DFT results

Calculations on orthorhombic HMnO₂ [#62] (relaxed from Pnma) with MACE-MPA-0 (machine-learned potential) (remark: not the ground state) yield a relative total energy (P21/c phase taken as zero) of -1.54 meV atom⁻¹.